Calculated properties

| formula | space group | case | theory | remark | result | experiment |
|---|---|---|---|---|---|---|
| ordered ScSe0.5S0.5 | R3m | (11-20) facet, 7.3 Å slab | DFT-HSE06 | - | electronic density of states near the Fermi level (within about 0.2 eV) 0.491 states/eV per atom | - |
| YSc4AlN6 | P3m1 | neutral Y vacancy, 48-atom cell | DFT-r2SCAN | - | average outward displacement of the defect's nearest neighbors 0.119 Å; maximum atomic displacement in the host lattice 0.126 Å | - |
| SnIn2Au4Sb | Pmm2 | - | DFT-PBEsol | - | volume per atom 21.2 Å3/atom | - |
| SrYPb6 | Fm-3m | - | DFT-r2SCAN | doubtful | ΔH_mix relative to YPb3 (Pm-3m) and SrPb3 (Pm-3m) 1.587 meV per atom | - |
| LiBa5Nb4O15 | R-3m | neutral Ba vacancy (site 1 of 3), 25-atom cell | TM | - | electronic density of states near the Fermi level (within about 0.4 eV) 0.423 states/eV per atom | - |
| LiPoO2Br | P21/m | (0 0 1) facet, 14.3 Å slab | DFT-HSE06 | - | theoretical direct band gap 2.964 eV | - |
| AlN | F-43m | Ag substitutional on Al, sublattice concentration 1/27 | vdW-DF-cx | - | total spin magnetic moment of the cell 2 μ_B; maximum spin magnetic moment on a single atom 0.410 μ_B | - |
| Ga3InAs2Sb2 | Cm | - | DFT-HSE06 | - | volume per atom 27.2 Å3/atom | - |
| Mg2HfTiP4 | P-1 | - | DFT-r2SCAN | - | crystallographic density D_x 4.619 g/cm³; nearest-neighbor distance averaged over all atoms 2.582 Å; average nearest-neighbor distance around P (CN = 6) 2.619 Å | - |
| L12 Al3Dy | - | (1 1 1) facet, 9.7 Å slab | DFT-r2SCAN | - | surface formation energy 1.33 J/m^2 | - |
| Tl2BeSiTe4 | I-42m | (1 0 0) facet, 8.3 Å slab | DFT-HSE06 | - | theoretical direct band gap 1.089 eV | - |
| Cd4Hg2MgZnTe8 | P1 | - | AM05 | doubtful: it includes the strain energy of another functional's geometry | formation energy per atom -0.35 eV atom⁻¹ | - |
| TiGeO4 | C2/m | (1 0 0) facet, 9.3 Å slab | DFT-HSE06 | - | nearest-neighbor distance averaged over all atoms 1.870 Å; slab thickness d between the centres of the outermost atoms 7.839 Å; minimum atomic pair distance r_min 1.841 Å | - |
| ScTeI | Pmmn | 2D slab, 2-layer | rVV10 | - | theoretical direct band gap 0.724 eV | - |
| V3Se4 | C2/m | - | DFT-HSE06 | not the ground state | electronic density of states near the Fermi level (within about 0.2 eV) 0.135 states/eV per atom; spin polarisation near the Fermi level 17.43 %; maximum spin magnetic moment on a single atom 2.110 μ_B | - |
| Ag6YMg5 | P2/m | (0 0 1) facet, 14.2 Å slab | PET-OMat-S (machine-learned potential) | - | surface formation energy 0.74 J/m^2 | - |
| K2HTiF7 | P21/m | O substitutional on F (site 2 of 5), sublattice concentration 1/28 | DFT-HSE06 | doubtful: the result may have an error that comes from the set-up or the analysis | maximum spin magnetic moment on a single atom 0.699 μ_B | - |
| VNiO4 | C2/m | (0 0 1) facet, 6.0 Å slab | r²SCAN+rVV10 | doubtful: the gap is so narrow that the bands may be crossed or inverted | theoretical band gap 0.08 eV | - |
| TaAlMg4O8 | F-43m | Mo substitutional on Ta, sublattice concentration 1/4 | DFT-HSE06 | - | theoretical largest energy gap near the Fermi level 2.184 eV; theoretical electronic gap between occupied and empty levels 1.878 eV; total spin magnetic moment of the cell 1 μ_B; maximum spin magnetic moment on a single atom 0.800 μ_B | - |
| IrFe2 | C2/m | (1 0 0) facet, 16.7 Å slab | DFT-HSE06 | - | work function Φ 4.19 eV | - |
| Heusler SnPd2Ti | Fm-3m | Pt substitutional on Pd, sublattice concentration 1/16 | DFT-r2SCAN | - | electronic density of states near the Fermi level (within about 0.4 eV) 0.587 states/eV per atom | - |
| AlNb4C3 MAX phase | - | - | DFT-HSE06 | - | electronic density of states near the Fermi level (within about 0.4 eV) 0.251 states/eV per atom | - |
| RbBrCl2 | R-3m | neutral Cl vacancy defect, simulation box of 48 atoms | mBEEF | - | total spin magnetic moment of the cell 1.003 μ_B; maximum spin magnetic moment on a single atom 0.458 μ_B | - |
| Zn4La4Si3Ge | Imm2 | - | PET-OMAD-S (machine-learned potential) | - | polycrystalline transverse sound velocity 2.797 km/s; θ_D from the mean sound velocity 330.5 K | - |
| ZrHfCGe | P-6m2 | neutral Zr-on-Ge antisite (next to 6 Hf), 32-site supercell, all Δμ = 0 relative to the elemental phases | r²SCAN+SOC | doubtful: it includes the strain energy of another functional's geometry | E_f 2.43 eV | - |
| In4SbSe3 | I4/mmm | - | DFT-r2SCAN | - | electronic density of states near the Fermi level (within about 0.4 eV) 0.322 states/eV per atom | - |
| Sn3Ni2 | P63/mmc | (0001) facet, 12.4 Å slab | DFT-HSE06 | doubtful: it includes the strain energy of another functional's geometry | surface formation energy 0.96 J/m^2 | - |
| BiSeBr | P63mc | 2D slab, 4-layer | PBEsol+D3(BJ) | - | theoretical band gap 0.57 eV | bulk BiSeBr (Pnma): optical gap = 1.5 eV (light polarised E parallel to c) |
| Zr6C2O | Pnnm | (0 1 0) facet, 11.3 Å slab | DFT (LDA) | - | work function Φ 3.24 eV | - |
| CuMgP | P4/nmm | (0 0 1) facet, 6.1 Å slab | DFT-PBEsol | - | conduction band minimum below the vacuum level 2.94 eV | - |
| MnIrPt2 | P4/mmm | - | DFT-HSE06 | - | electronic density of states near the Fermi level (within about 0.4 eV) 0.555 states/eV per atom; maximum spin magnetic moment on a single atom 4.304 μ_B | - |
| V2HfBaO8 | P-3m1 | - | MACE-MPA-0 (machine-learned potential) | - | C44 28.34 GPa; Hill-averaged Poisson ratio 0.309 | - |